Computed values

tetragonal TiAgRu₂ in I4̄m2 was studied in PBE, where its volume equals 15.0 Å³ per atom. Within HSE06@PBE, orthorhombic B₂PN in Pmc2₁ is found to have a computed band gap of 1.68 eV. Within GFN1-xTB (tight binding), hexagonal SiGe in P6̄m2 is found to have a computed smallest direct gap of 1.178 eV. Within GW (G₀W₀@PBE), fluorite CdF2 in Fm-3m (+2.4% biaxial strain in the (001) plane) is found to have a computed band gap of 5.16 eV. In the lab, unstrained CdF2 (Fm-3m) shows a band gap of 8.0 eV (approximate value). cubic ZnO in F4̄3m (-1.5% axial strain in the [111] direction) was studied in PBE0, where its computed smallest direct gap equals 3.073 eV. Experimentally, unstrained ZnO (zinc blende, F-43m) has a band gap of 3.27 eV. Within r2SCAN, Pd2AuCuSn in P3m1 is found to have a density of states within about 0.2 eV of the Fermi level of 0.418 states/eV per atom, a Drude plasma energy (mean over directions) of 6.300 eV, a Drude plasma energy (in the basal plane) of 6.668 eV, a Drude plasma energy (along c) of 5.489 eV, a resistivity times mean free path, ρλ (mean over directions) of 10.37 10⁻¹⁶ Ω m² and a resistivity times mean free path, ρλ (in the basal plane) of 9.736 10⁻¹⁶ Ω m². Within PET-OMAD-S (machine-learned potential), rock-salt CsF in Fm3̄m (under an applied pressure of 3 GPa) is found to have a longitudinal speed of sound in a polycrystal of 3.270 km/s, a transverse speed of sound in a polycrystal of 1.540 km/s and an elastic Debye temperature of 179.2 K. Measurements on CsF (Fm-3m) at ambient pressure find a Debye temperature of 245 K. Within r2SCAN, orthorhombic VTaN₂ in Imm2 is found to have a shear modulus (Hill average) of 255.3 GPa, a Young's modulus (Hill average) of 616.0 GPa, a Poisson's ratio (Hill average) of 0.206, a longitudinal speed of sound in a polycrystal of 7.885 km/s, a transverse speed of sound in a polycrystal of 4.796 km/s and an elastic Debye temperature of 739.1 K.